Simulation summary

zinc-blende GaAs (space group F4̄3m), platinum-for-gallium substitution, charge +1, spin 1, about Cs symmetry, nucleus: As with 4 Ga at 2.45 to 2.46 Å, 6.16 Å from the atom with the most spin, mean of 2 alike / r²SCAN on HSE06 geometries (remark: the ground state is unsure; sensitive to the k-mesh; the isotropic part lacks core polarization; in a test radical the isotropic part was over 25% off the all-electron value) / isotropic ⁷⁵As hyperfine coupling a: 22.7 MHz / axial ⁷⁵As hyperfine coupling b (A∥ = a + 2b): 4.91 MHz